| Crystal | System | Functional | Remark | Isotropic ⁶⁹Ga hyperfine interaction A_iso [MHz] | ⁶⁹Ga hyperfine tensor eigenvalue closest to zero [MHz] | Principal ⁶⁹Ga hyperfine coupling constant of intermediate magnitude [MHz] | ⁶⁹Ga hyperfine coupling Azz (largest-magnitude principal value) [MHz] |
|---|---|---|---|---|---|---|---|
| a-Ga2O3 | Ga atom (neighbours O at 1.84, 1.86, 1.86, 1.94 and 2.10 Å; nearest metal Ga at 2.87 Å; 4.7 Å from the defect) at an O vacancy holding one H (charge 0; as H on metal; the missing O was bonded to 3 Ga; nearest metals Ga at 1.4 Å, Ga at 1.8 Å, Ga at 2.6 Å, Ga at 3.4 Å and Ga at 3.5 Å) | LAK on r2SCAN geometries | not checked against measurements; a learned potential made the glass; the isotropic part lacks core polarization; this form is never the stable one in HSE06 | 58.8 | 55.9 | 56.0 | 64.5 |
| amorphous gallium-zinc oxide (1:1 Ga:Zn) | Ga atom (neighbours O at 1.85, 1.85 and 1.85 Å; nearest metal Ga at 2.80 Å; 1.7 Å from the defect) with the most spin in its sphere at an O vacancy (charge +1; the missing O was bonded to 2 Ga and 2 Zn; nearest metals Ga at 1.7 Å, Zn at 2.0 Å, Ga at 2.5 Å, Zn at 2.7 Å and Zn at 2.9 Å) | HSE06 on r2SCAN geometries | not checked against measurements; a learned potential made the glass; this method's Ga and In couplings were 30 to 70% too small in two measured radicals; the isotropic part lacks core polarization; this form is never the stable one in HSE06 | 1896 | 1825 | 1828 | 2035 |
| a-InGaZnO4 | Ga atom (neighbours O at 1.82, 1.85, 1.89 and 1.95 Å; nearest metal Ga at 3.03 Å; 2.82 Å from the defect) at interstitial H (charge 0; as H on metal; nearest metals Zn at 1.7 Å, Ga at 2.2 Å, Zn at 2.8 Å, Ga at 2.8 Å and Ga at 3.0 Å) | HSE06 on r2SCAN geometries | a learned potential made the glass; this method's Ga and In couplings were 30 to 70% too small in two measured radicals; the isotropic part lacks core polarization; this form is never the stable one in HSE06 | -44.9 | -43.0 | -45.6 | -46.1 |
| amorphous In-Ga oxide (In:Ga = 1:5) | Ga atom (neighbours O at 1.81, 1.85, 1.90 and 2.00 Å; nearest metal Ga at 2.98 Å; 2.03 Å from the defect) at an O vacancy (charge +1; the missing O was bonded to 1 In and 2 Ga; nearest metals Ga at 1.8 Å, Ga at 2.0 Å, In at 2.1 Å, Ga at 3.6 Å and Ga at 3.6 Å) | HSE06 on r2SCAN geometries | not checked against measurements; a learned potential made the glass; this method's Ga and In couplings were 30 to 70% too small in two measured radicals; the isotropic part lacks core polarization; this form is never the stable one in HSE06 | 52.6 | 44.9 | 46.2 | 66.9 |